Task: estimate the PBE result for a monoclinic GeSiO4(0 0 1) slab (P21) (film 7.1 angstroms in thickness).
Answer: CBM depth below vacuum 5.18 eV

Q: What does PW91 give for an orthorhombic In3P2As(0 1 0) slab (Imm2) (film 18.9 angstroms in thickness)?
A: The CBM depth below vacuum is 4.31 eV.